Computed values

compound  space group  system  method  result
cristobalite-type PNO  I212121  uniaxial [100] strain of +0.8%  PBEsol+D3(BJ)  calculated min. direct gap 5.588 eV
GeSi5  Cmc21  -  HSEsol  calculated min. direct gap 1.020 eV
ZnPbP2  I-42d  +3% (001) biaxial strain, out-of-plane dimension fixed  HISS  calculated min. direct gap 0.655 eV; total energy per atom referenced to zero strain 19.98 meV/atom; mean in-plane normal stress in the tension-positive convention 4.444 GPa
Pb3CdS2Se2  R3m  +2.4% shear deformation between [11-20] and [1-100]  HSE  calculated min. direct gap 1.021 eV; total energy per atom referenced to zero strain 0.824 meV/atom; τ 0.408 GPa